{"formula": "Ti3Te", "sg": "Pm-3m", "xc": "HSE06 hybrid DFT", "remark": "doubtful", "mean carrier speed at the Fermi energy [10⁵ m/s]": 2.901}
{"formula": "MgAu2Sn", "sg": "P4/mmm", "xc": "DFT-LDA", "remark": "doubtful", "mean carrier speed at the Fermi energy [10⁵ m/s]": 11.55}